Simulation summary

ordered Sn0.5Ge0.5 in F-43m, (110) facet, H-terminated 8.8 Å slab
functional: GGA-PBE
E_vac − E_VBM: 4.54 eV